Simulation summary

1. IrCd$_2$Sn$_2$ [Aea2, orthorhombic], superlattice period 1 + 1: PBEsol average distance from Cd to its 9 nearest neighbors 3.109 Å